DFT results

KLi2CuO2 (C2/m) | r²SCAN | crystal density 2.71 g/cm³ | energy above the convex hull of competing phases 92 meV atom⁻¹ | atomisation energy per atom 3.71 eV/atom
PbFCl-type europium(II) fluoride bromide (No. 129) | r2SCAN+U, with Eu²⁺ and U = 5 eV | r2SCAN+U energy of the lowest unoccupied 4f state 12.5 eV | r2SCAN+U energy of the highest occupied 4f state 1.8 eV
FePdF5 (No. 2) | r²SCAN | energy above the convex hull of competing phases 30 meV atom⁻¹
SrIr2Si2 (I4/mmm) | r²SCAN | cell volume per atom 17.8 Å³/atom
W2CCl2 (No. 166) | r2SCAN+rVV10 | net magnetic moment μ 0.00 μB/atom
In4SnTeBr4 (No. 44) | an optimally tuned hybrid (PBE-based, with a spin-orbit correction) | calculated smallest vertical gap minus fundamental gap at the optimally tuned hybrid level 0.23 eV
YPt2In (No. 194) | r²SCAN | modulus of elasticity in shear 40 GPa | Young's modulus 109 GPa
Ca2HgPb (Fm-3m) | GGA-PBE | crystal density 6.95 g/cm³ | energy above the convex hull of competing phases -65 meV atom⁻¹ | atomisation energy per atom 2.34 eV/atom | D(E_F) 0.04 per eV per atom